MoNb in Fd-3m, cubic, (111) slab, film 11.1 angstroms in thickness / HISS / electron work function: 3.9 eV
Sc8C4S2TeSe in Imm2 / r2SCAN / average nearest-neighbor distance around Te (CN = 6): 2.874 Å
ordered PbS0.4Se0.6 in Immm, orthorhombic, neutral Pb monovacancy (VPb) (next to 2 S and 4 Se), relative to the pure elements, supercell of 30 atoms / r2SCAN / defect formation enthalpy ΔHf: 2.5 eV
LaSrNaBr6 in P3, trigonal, neutral interstitial H (H_i), 27-atom supercell / HSE06 / maximum host-atom displacement: 0.099 Å
tin ditelluride (SnTe2) in P-3m1, trigonal, neutral Te interstitial (Te_i), 27-atom supercell / PBEsol (remark: doubtful: the cell, or its vacuum, may be too small for this result) / average DOS within approximately ±0.4 eV of the Fermi level: 0.545 states/eV per atom
PdIrGe2 in Pmn2_1, orthorhombic, (010) slab, film 11.1 angstroms in thickness / optB88-vdW / average DOS within approximately ±0.2 eV of the Fermi level: 0.465 states/eV per atom
ZrHfSSe3 in P-3m1, trigonal, neutral antisite Zr on the Hf sublattice (ZrHf), 48-atom supercell / r2SCAN+D3(BJ) / mean outward displacement of first-shell atoms from the defect site: 0.018 Å / maximum host-atom displacement: 0.026 Å
Hf3SiO8 in Immm / r2SCAN+rVV10 / average electron effective mass: 0.87 m₀
Heusler InAg2Sc, neutral Ag monovacancy (VAg), 64-atom supercell / r2SCAN / mean outward displacement of first-shell atoms from the defect site: -0.082 Å / maximum host-atom displacement: 0.149 Å
ZnCd2SSe2 in Pm, monoclinic, neutral Zn monovacancy (VZn) (next to 2 S and 2 Se), relative to the pure elements, supercell of 48 atoms / r2SCAN+D3(BJ)-ATM (remark: doubtful: it includes the strain energy of another functional's geometry) / defect formation enthalpy ΔHf: 3.8 eV
Rh5ZrSc4 in P4/mmm, tetragonal / HSE03 / average DOS within approximately ±0.2 eV of the Fermi level: 0.416 states/eV per atom
ordered Ba0.5Sr1.5Au3 in Amm2, orthorhombic / LDA (remark: doubtful: it includes the strain energy of another functional's geometry) / energy of mixing ΔE_mix (reference states: Ba2Au3 and Sr2Au3, both in space group Cmcm): 19.63 meV atom⁻¹
Al4ZnTi5 in P4/mmm, tetragonal, neutral Zn monovacancy (VZn), 40-atom supercell / r2SCAN / mean outward displacement of first-shell atoms from the defect site: -0.012 Å / maximum host-atom displacement: 0.056 Å
MoPt2 in Immm, (110) surface, 13.5 Å film / EAM (force field) / surface formation energy: 2.1 J/m^2
Ga2Pd2YBa in P-3m1, trigonal / PBEsol (remark: without LO-TO splitting) / ω_max(Γ): 193 cm⁻¹
Co2PdSi2 in P4/mbm / PET-OMat-S (machine-learned potential) / second-order elastic constant C44: 72.12 GPa / Hill-averaged Poisson ratio: 0.306 / longitudinal sound velocity vl (polycrystalline): 6.402 km s⁻¹ / vt (polycrystal): 3.386 km s⁻¹ / elastic Debye temperature θD: 493.9 K
In2Pd4LaMg in R-3m, rhombohedral, (11-20) slab, film 9.1 angstroms in thickness / r2SCAN / average DOS within approximately ±0.2 eV of the Fermi level: 0.510 states/eV per atom
AuPt2 in P-3m1, trigonal, (0001) slab, film 20.9 angstroms in thickness / r2SCAN / surface formation energy: 1.5 J/m^2
Bi2In3Ba2 in C2/m, monoclinic / r2SCAN / average DOS within approximately ±0.2 eV of the Fermi level: 0.429 states/eV per atom
ZnSr2PAs in Cmc2_1, orthorhombic, (110) slab, film 12.2 angstroms in thickness / optB88-vdW / electron affinity (EA): 2.3 eV
Ni7W in P-6m2, hexagonal, Co substitutional on Ni (CoNi) (site 3 of 3), 1 in every 21 substituted / vdW-DF-cx / average DOS within approximately ±0.4 eV of the Fermi level: 1.340 states/eV per atom
TiSc4N5 in I4/mmm, tetragonal, neutral Sc monovacancy (VSc) (site 1 of 2), relative to the pure elements, supercell of 50 atoms / r2SCAN / defect formation enthalpy ΔHf: 6.4 eV
ZrAuAgK2Te4 in C222, orthorhombic / PBEsol / hole eff. mass (directional harmonic avg.): 0.608 m₀ / G_VRH: 9.68 GPa / aggregate Young's modulus Y (VRH): 25.68 GPa / highest Gamma-point phonon wavenumber of the calculated cell: 230.1 cm⁻¹ / energy of mixing ΔE_mix (reference states: K2Ag2ZrTe4 and K2Au2ZrTe4, both in space group C222): 0.700 meV atom⁻¹ / Hill-averaged Poisson ratio: 0.327
CuZrF6 in C2/m, (100) surface, 8.6 Å film / mBEEF / ionization energy: 8.3 eV
Pb2MgSSe2 in P3m1, trigonal, (11-20) slab, film 4.1 angstroms in thickness / HSE06 / ionization energy: 5.7 eV
MnRaSbF in P4/nmm, tetragonal, (100) slab, film 4.5 angstroms in thickness / PBEsol (remark: not the ground state) / mean NN distance: 2.585 Å / height difference between the highest and lowest nuclei in the film: 3.288 Å / shortest interatomic contact: 2.569 Å
ordered Ta0.5Nb0.5N in P-62m, hexagonal, (10-10) slab, film 14.6 angstroms in thickness / r2SCAN+SOC / electron work function: 4.4 eV
AlCu5Ag6 in Amm2, orthorhombic, neutral Ag monovacancy (VAg) (next to 6 Ag and 6 Cu), relative to the pure elements, supercell of 36 atoms / r2SCAN+D3(BJ) / defect formation enthalpy ΔHf: 1.1 eV
MoSc2Si2 in P4/mbm, tetragonal, (100) slab, film 10.0 angstroms in thickness / r2SCAN / mean NN distance: 2.557 Å / height difference between the highest and lowest nuclei in the film: 8.777 Å / shortest interatomic contact: 2.411 Å
PdCa6Sb2 in P-62m, hexagonal, Sn substitutional on Sb (SnSb), 25% Sn-doped / r2SCAN / unit cell dimension a: 8.325 Å / c-axis lattice parameter: 4.552 Å / ⟨d⟩ from the doped site to its 9 NNs: 3.314 Å / volume change per atom: 0.567 %
Sc2BaTe4 in Cmcm, orthorhombic, Zr substitutional on Sc (ZrSc), 1 in every 8 substituted / r2SCAN / unit cell dimension a: 4.351 Å / unit cell dimension b: 14.06 Å / c-axis lattice parameter: 14.80 Å / ⟨d⟩ from the doped site to its 6 NNs: 2.941 Å / volume change per atom: -0.409 %
Ni3TiSi4 in Pm, monoclinic, neutral antisite Ni on the Ti sublattice (NiTi), relative to the pure elements, supercell of 32 atoms / r2SCAN+rVV10 / defect formation enthalpy ΔHf: -0.2 eV